DFT results

## MgTiRh₂ in Fm3̄m, No. 225
r2SCAN results
reflectance at a wavelength of 450 nm: 52 %
reflectance at a wavelength of 550 nm: 47 %
reflectance at a wavelength of 633 nm: 45 %
reflectance at a wavelength of 650 nm: 47 %

## ScMgRh4Al2 in P4/mmm
r2SCAN results
Mg NQCC (absolute value): 0.386 MHz
maximum magnesium nuclear quadrupole resonance (NQR) frequency: 0.116 MHz
EFG tensor eigenvalue V_zz for Rh: -1.95 ×10²¹ V/m²
quadrupole asymmetry parameter for rhodium: 0.48

## Sc₃PdIn₃Ge₂ in P6̄2m, No. 189
r2SCAN results
Re ε_r at 633 nm wavelength: 6.8
ε″(633 nm): 23

## Y₂WCoSi₂C in Cm, No. 8
r2SCAN results
unscreened Drude plasma energy: 2.42 eV
minimum unscreened plasma energy over polarizations: 2.21 eV
energy of the lowest-lying plasmon: 17.27 eV
solar-weighted absorptance of an optically thick sample: 50 %
light transmittance τ_v of a 10 nm layer: 26 %
hyperbolic bandwidth: 0.00 eV